ordered Mg0.5Cd0.5F2 in P4/mmm, no. 123, neutral V(Mg), 24-atom simulation cell / GGA-PBE / net spin magnetic moment per cell 1.987 μ_B / highest spin moment of any atom 0.135 μ_B
(100)-oriented Ba2PdO3 surface in Immm, no. 71, 3.9 Å thin film / r²SCAN / electron affinity (EA) 0.9 eV